Calculated properties

## In6As5N in P31m, (10-10) biaxial strain, ε∥ = +1%, ε⊥ = 0
GFN1-xTB (tight binding) results
energy relative to the unstrained cell: 1.957 meV/atom
mean in-plane stress, positive in tension: 1.196 GPa

## Bi4Se3O4 in Amm2, biaxially strained by -2.4% in the (010) plane
DFT (r2SCAN) results
energy relative to the unstrained cell: 8.766 meV/atom
mean in-plane stress, positive in tension: -3.037 GPa

## delafossite AgInO2, -1.2% strain applied along the [1-100] axis
DFT (PBEsol) results
energy relative to the unstrained cell: 0.862 meV/atom
uniaxial stress, positive in tension: -1.568 GPa

## NbGaF6 in P312, biaxially strained by +1.6% in the (0001) plane
DFT (r2SCAN) results
remark: doubtful: it relaxed to a cell whose proportions differ from the given one's by over 8%
energy relative to the unstrained cell: 0.219 meV/atom
mean in-plane stress, positive in tension: 0.112 GPa

## Rb2GeF4Br2 in I4/mmm, biaxially strained by +2.25% in the (100) plane
PET-MAD-S 1.6+D3(BJ) (machine-learned potential) results
energy relative to the unstrained cell: 2.840 meV/atom
mean in-plane stress, positive in tension: 0.797 GPa

## Mg2CuAlSe4 in I-42m, biaxially strained by -1.5% in the (100) plane
AM05 results
energy relative to the unstrained cell: 2.054 meV/atom
mean in-plane stress, positive in tension: -0.909 GPa

## Zn2SeTe in P-4m2, +0.5% strain applied along the [001] axis
DFT (PBEsol) results
energy relative to the unstrained cell: 0.029 meV/atom
uniaxial stress, positive in tension: 0.225 GPa

## Cu2CdSnSSe3 in Cm, +2% strain applied along the [010] axis
DFT-LDA results
energy relative to the unstrained cell: 1.951 meV/atom
uniaxial stress, positive in tension: 1.465 GPa